DFT results

| compound | symmetry | theory | formation energy [eV per atom] |
|---|---|---|---|
| Mg2Sc6FeCo3 | I4mm | DFT-r2SCAN | -0.20 |
| Zr4AgAl3 | Pmmm, no. 47 | TPSS | -0.35 |